DFT results

[Ga(H3SiO4)(H2O)5]²⁺(aq) ⇌ [Ga(H3SiO4)(OH)(H2O)4]⁺(aq) + H⁺(aq), ligand, in any protonation state: silicate | LC-ωPBE-D3(BJ)/SMD//B3LYP-D4 with no outer waters and a literature proton hydration energy (remark: the same calculation in ωB97M-V/SMD missed its lab check; the method's mean absolute error on like measurements is 4.1 log units) | pK_a at 25 °C: 0.3
acid dissociation [Ni(HO2)(H2O)5]⁺ ⇌ [Ni(HO2)(OH)(H2O)4] + H⁺ in water, ligand, in any protonation state: peroxide | ωB97M-V/C-PCM//B3LYP-D4 with no outer waters and a literature proton hydration energy (remark: the same calculation in ωB97M-V/SMD missed its lab check) | pK_a at 25 °C: 11.1
aqueous equilibrium [NbO(O2)2(H2O)2]⁻ ⇌ [NbO(O2)2(OH)]²⁻ + H2O + H⁺, ligand, in any protonation state: peroxide | r2SCAN-D4/SMD//B3LYP-D4 with 12 explicit outer waters (remark: the same calculation in ωB97M-V/SMD missed its lab check; the method's mean absolute error on like measurements is 2.6 log units) | pK_a at 25 °C: 3.7
acid dissociation [SnCl3(OH)(H2O)2] ⇌ [SnCl3(OH)2(H2O)]⁻ + H⁺ in water | DLPNO-CCSD(T)/CBS//B3LYP-D4 plus ωB97M-V/SMD solvation with no outer waters and a literature proton hydration energy (remark: the same calculation in ωB97M-V/SMD missed its lab check; the method's mean absolute error on like measurements is 4.4 log units) | pK_a at 25 °C: 1.9
reaction [Ti(OH)3(H2O)3](aq) ⇌ [Ti(OH)4(H2O)]⁻(aq) + H2O + H⁺(aq) | ωB97M-V/C-PCM//B3LYP-D4 with no outer waters and a literature proton hydration energy (remark: the same calculation in ωB97M-V/SMD missed its lab check) | pK_a at 25 °C: 10.3
acid dissociation [Si(H3SiO4)2(OH)2] ⇌ [Si(H2SiO4)(H3SiO4)(OH)2]⁻ + H⁺ in water, ligand, in any protonation state: silicate | r2SCAN-D4/SMD//B3LYP-D4 with no outer waters and a literature proton hydration energy (remark: the same calculation in ωB97M-V/SMD missed its lab check; the method's mean absolute error on like measurements is 4.0 log units) | pK_a at 25 °C: 7.1
the aqueous equilibrium [TaF(OH)4(H2O)] ⇌ [TaF(OH)5]⁻ + H⁺ | r2SCAN-D4/SMD//B3LYP-D4 with 12 explicit outer waters (remark: the same calculation in ωB97M-V/SMD missed its lab check; the method's mean absolute error on like measurements is 2.6 log units) | pK_a at 25 °C: 6.1
H⁺ dissociation from aqueous [SiO(OH)3]⁻ to form [SiO2(OH)2]²⁻ | ωB97M-V/C-PCM//B3LYP-D4 with no outer waters and a literature proton hydration energy (remark: the same calculation in ωB97M-V/SMD missed its lab check) | pK_a at 25 °C: 27.9